Calculated properties

formula	space group	case	functional	remark	result
SnCuHf	P6₃mc	-1% uniaxial deformation along [11̄00]	DFT (PBEsol)	-	lowest optical phonon frequency at Γ (imaginary shown as negative) 92.03 1/cm
Sc₂RbCl₇	Cmmm	(001)-plane biaxial strain: -1.5%	GW (G₀W₀@HSE06)	-	calculated band gap 5.44 eV
MoTiZr	P3m1	-	DFT (PBEsol)	without LO-TO splitting	highest optical phonon frequency at Γ 210 1/cm
ordered Mo₀.₂₅W₀.₇₅O₃	Pm	(001)-plane biaxial strain: -0.8%	r2SCAN meta-GGA	doubtful: two programs disagree under PBEsol	calculated band gap 1.73 eV
Cu₂MgGeTe₄	I4̄2m	-	optPBE-vdW	-	elastic stiffness constant C44 23.92 GPa; Hill-averaged Poisson ratio 0.319; isotropic aggregate V_P 3.608 km/s; isotropic aggregate V_S 1.861 km/s; Debye temperature from elastic constants 200.3 K
PtKCsH₂	R3m	at the lattice parameters of CsRbPtH₂	RS-DDH	-	calculated band gap 4.15 eV
ZnCdMg₂S₄	Amm2	-	DFT (PBEsol)	-	lowest optical phonon frequency at Γ (imaginary shown as negative) 48.03 1/cm; ⟨ε_∞⟩ 5.079; isotropically averaged refractive index n(λ → ∞) 2.254
NbTa₂LiO₈	C2	-	DFT (PBEsol)	doubtful: the cell isn't fully relaxed	mean atomic volume 11.4 Å³/atom
CdSnS₂	P3m1	at the lattice parameters of SnHgS₂	DFT-LDA	doubtful: it relaxed to a cell whose proportions differ from the given one's by over 8%	calculated band gap 0.00 eV
Al₉NbTi₂	Fmmm	-	HSE06 hybrid DFT	-	isotropic aggregate V_P 8.286 km/s; isotropic aggregate V_S 5.237 km/s; Debye temperature from elastic constants 685.3 K
Sn2Pb3Si3	R3m	-	DFT (PBEsol)	-	mean atomic volume 27.7 Å³/atom
ZrCu3	P63/mmc	-	optB86b-vdW	-	density of states N(E) averaged over approximately E_F ± 0.2 eV 0.767 states/eV per atom
WPt5	P-62m	-	r2SCAN meta-GGA	without LO-TO splitting	highest optical phonon frequency at Γ 183 1/cm
RbNaMg2As2	P4mm	-	PET-OMat-S (machine-learned potential)	-	bulk modulus B_0 17 GPa
Sr₄As₂O	I4mm	-	PBEsol+D3	-	heat of formation -1.84 eV atom⁻¹
ordered Sn₀.₄Si₀.₆	R3m	-	PET-OMat-S (machine-learned potential)	-	mean atomic volume 26.3 Å³/atom